Calculated properties

amorphous In-Ga-Zn oxide (In:Ga:Zn = 2:1:3), O atom (neighbours Ga at 1.91 Å (which has 4 O), Zn at 2.00 Å (4 O), Zn at 2.11 Å (4 O), In at 2.17 Å (4 O)), defect-free, quenched sample 3, 1 eV broadening, energy scale calibrated to ZnO's measured peak by LAK with a full core hole on r²SCAN geometries (remark: such values missed their lab check; a learned potential made the glass) -> onset of the O K-edge absorption (where the cross-section reaches 0.25 Mb) 532.05 eV, centroid of the O K-edge absorption (over 528 to 548 eV) 538.43 eV, peak energy of the O K-edge absorption (1st of 5 peaks) 534.9 eV, peak energy of the O K-edge absorption (2nd of 5 peaks) 537.1 eV, peak energy of the O K-edge absorption (3rd of 5 peaks) 539.8 eV, peak energy of the O K-edge absorption (4th of 5 peaks) 545.4 eV
gas-phase abstraction MoHCp(CO)3 + Cl → MoCp(CO)3 + HCl by transition-state theory with Eckart tunneling on ωB97M-V//ωB97X-D3(BJ) (remark: not checked against measurements; in ωB97M-V at 300 °C it's limited by collisions, so only an upper bound; overstated, as the saddle lies below the reactants) -> log10 of the reaction probability per collision (100 °C, high-pressure limit) 0.0, log10 of the reaction probability per collision (200 °C, high-pressure limit) 0.0, log10 of the reaction probability per collision (300 °C, high-pressure limit) 0.0, log10 of the reaction probability per collision (400 °C, high-pressure limit) 0.0
interstitial O near the interface of amorphous HfO2 on amorphous InGa3Zn2O8, 3.4 Å into the amorphous HfO2 from interface 2, bonded to 2 Hf + 1 O at charge +2, bonded to 3 Hf at charge -2 by TASK (remark: one site in one model; the defect moves or rebonds away from this site; its depth differs with its charge; the same calculation in HSE06 missed its lab check) -> effective correlation energy U (charge -1) -0.40 eV
gas-phase ion-pair formation e⁻ + Pt(CO)2(NCMe) → Pt(CO)(NCMe)⁻ (rearranged) + CO⁺ + e⁻, NCMe: acetonitrile by CCSD(T)//ωB97X-D3(BJ) (remark: not checked against measurements) -> thermochemical threshold energy at 0 K 14.04 eV
F-43m SiGe containing 3.7×10²⁰ cm⁻³ of Pb_Si defects (1.56% of Si sites), ordered alloy, periodic array of neutral dopants, at the undoped r2SCAN lattice, no spin-orbit coupling by TASK on r²SCAN geometries (remark: not checked against measurements) -> energy of the conduction valley at L relative to the band edge (undoped host) 0.541 eV, change on doping in the energy of the conduction valley at L relative to the band edge 0.003 eV
the reaction HCOOH* → HCO* + OH* on Ir(211) precovered with 9.1 CO per nm², 1.09 nm² cell by rev-vdW-DF2 -> C-O distance in the transition state (breaking bond) 1.83 Å, magnitude of the transition state's imaginary frequency (rigid slab) 258 cm-1, net Bader charge on the adsorbate in the transition state -0.34 e, zero-point correction to the forward barrier -0.11 eV
a shorted capacitor of polar (Pca21) Hf0.5Zr0.5O2 (001) between RuAl(110) electrodes, 8 cation planes thick, ordered alloy, CsCl-type RuAl strained to fit the film, abrupt single-domain model, polarization counted from cubic fluorite, with 1/2 H added for each outermost cation at its top interface, polarized toward the top interface, at the interface that the polarization points away from by r²SCAN+rVV10 (remark: not checked against measurements) -> areal density of contacts from the film's Zr to the electrode's Al 2.5 per nm², shortest length of contacts from the film's Zr to the electrode's Al 2.97 Å, mean length of contacts from the film's Zr to the electrode's Al 2.99 Å, areal density of contacts from the film's Hf to the electrode's Al 5.0 per nm², shortest length of contacts from the film's Hf to the electrode's Al 3.08 Å, mean length of contacts from the film's Hf to the electrode's Al 3.24 Å
step acac → CH3C(O)CHC(CH2)O + H with all species adsorbed on rhodium (100), acac: acetylacetonate by RPBE//rev-vdW-DF2 (remark: not checked against measurements) -> reaction energy (each species adsorbed separately) -0.03 eV
Al(C2H5)3 on Al/Rh-terminated RhAl(110) in the presence of preadsorbed C2H5 (4.0 × 10¹⁴ cm⁻²), 1.01 nm² cell by rev-vdW-DF2 (remark: it may split as it lands) -> shortest bond from adsorbate Al to surface Rh 2.59 Å, shortest bond from adsorbate Al to surface Al 3.02 Å, shortest bond from adsorbate C to surface Rh 2.23 Å, longest Al-C bond length within the adsorbate 2.44 Å, Al-H bond length within the adsorbate 1.97 Å, longest C-C bond length within the adsorbate 1.54 Å
the reaction CoCp2* → Co(cyclo[CCHCHCHCH])(Cp)* + H* on Co/Si-terminated CoSi(100) precovered with 10.2 H per nm², 1.56 nm² cell by harmonic transition-state theory on optB88-vdW//rev-vdW-DF2 (remark: the same calculation in rev-vdW-DF2 missed its lab check on clean surfaces' barriers; includes a transfer of charge that depends on the cell, and is probably overstated; may be too fast, as any rise to the separated fragments isn't counted) -> log10 of the forward rate constant in s⁻¹ (200 °C) 6.9, log10 of the forward rate constant in s⁻¹ (300 °C) 7.8, log10 of the forward rate constant in s⁻¹ (400 °C) 8.5
transition state of the gas-phase ligand exchange Ti(N(CH3)2)2Cl2 + SiH2Cl2 → Ti(N(CH3)2)Cl3 + SiH2ClN(CH3)2, singlet path, step 1 of 2 by ωB97X-D3(BJ) -> Si-N distance (bond that the reaction forms) 2.56 Å, Si-N Mayer bond order (bond that the reaction forms) 0.17
TiN/o-Hf0.5Zr0.5O2/TiN stack in short circuit ((001)-oriented Pca2_1 film, Ti-terminated (111) electrodes), 8 cation planes thick, ordered alloy, rock-salt TiN strained to fit the film, abrupt single-domain model, polarization counted from cubic fluorite, with Mo in place of the metal of the electrode's first plane at its top interface, polarized toward the top interface, at the interface that the polarization points toward by r²SCAN+rVV10 (remark: not checked against measurements) -> areal density of contacts from the film's O to the electrode's Mo 10.1 per nm², shortest length of contacts from the film's O to the electrode's Mo 2.05 Å, mean length of contacts from the film's O to the electrode's Mo 2.19 Å, areal density of contacts from the film's Hf to the electrode's Mo 12.6 per nm², shortest length of contacts from the film's Hf to the electrode's Mo 2.76 Å, mean length of contacts from the film's Hf to the electrode's Mo 3.17 Å